Simulation summary

At the r2SCAN+rVV10 level, SmSb3Se6 (No. 11) shows a bulk modulus of 29 GPa.
At the r2SCAN+U level, LiNbO3-type lead nickelate shows a bulk modulus of 151 GPa.
According to r2SCAN, Mn3Ga2O8 (No. 12) has a bulk modulus of 134 GPa.
According to PBEsol, Y7HgZr8N16 (No. 2) has a bulk modulus of 212 GPa.